First-principles data

Formula	Symmetry	System	Theory	Remark	Result
Al6Ni3Co2Rh	Amm2, orthorhombic	neutral Rh_Co (site 1 of 2), relative to the pure elements, supercell of 24 atoms	PBEsol	-	defect formation energy -0.85 eV
VW2Si6	I4/mmm	Ta substituting for V, 1 in 4	HSE06	-	density of states within about 0.4 eV of the Fermi level 0.188 states/eV per atom
CuAg3	P4/nmm, tetragonal	(001) slab, 15.3 Å thin film	EAM (force field)	-	surface energy 0.94 J/m²
Hg2Cu4Si2Te5S3	P1, triclinic	-	r2SCAN	-	volume 24.8 Å³ per atom
Cu5Pt6	P1, triclinic	Mn_Cu (site 4 of 5), substitution level 1/15	r2SCAN	-	substitution energy -1.10 eV
CoPt2	I41/amd	-	HSE06	doubtful: it includes the strain energy of another functional's geometry	energy of formation -0.43 eV per atom
Ba2Se3	Cmc2_1, orthorhombic	(010) slab, 4.4 Å thin film	PBEsol	-	theoretical band gap 1.87 eV
InZn2Mg3	P4/mmm, tetragonal	(110) slab, 9.2 Å thin film	HSE06	doubtful: it includes the strain energy of another functional's geometry	surface energy 0.71 J/m²
MnGaAl2	I4/mmm	(100) surface, 7.5 Å film	PBEsol	-	surface energy 1.54 J/m²
Ag5Cu2	C2/m	(100) surface, 9.5 Å film	PET-OMAD-S (machine-learned potential)	-	surface energy 1.32 J/m²
IrNb	Pmma, orthorhombic	-	HSE06	-	density of states within about 0.4 eV of the Fermi level 0.709 states/eV per atom
GaAlInP2As	C2, monoclinic	-	PBEsol	-	volume 22.7 Å³ per atom
Pd4PtCu3Fe	Fmm2, orthorhombic	-	PBEsol	-	density of states within about 0.4 eV of the Fermi level 0.679 states/eV per atom; spin polarisation near the Fermi level -30.61 %; largest spin moment on one atom 3.158 μB; energy of mixing from FePt4Pd4 and FeCu4Pd4 in the I4/mmm structure -21.57 meV/atom
Zn4Ir2Ca	I4/mmm, tetragonal	neutral Vac_Ir, 28-site supercell	r2SCAN	-	density of states within about 0.4 eV of the Fermi level 0.501 states/eV per atom
SnCdPb2Se4	R3m, rhombohedral	(11-20) slab, 4.2 Å thin film	HSE12	-	electron affinity 3.04 eV
Sc2SbTe	P6_3/mmc, hexagonal	-	PET-OMat-S (machine-learned potential)	-	elastic constant C44 52.99 GPa; Poisson's ratio (Hill average) 0.265; longitudinal speed of sound in a polycrystal 4.493 km/s; transverse speed of sound in a polycrystal 2.542 km/s; elastic Debye temperature 285.3 K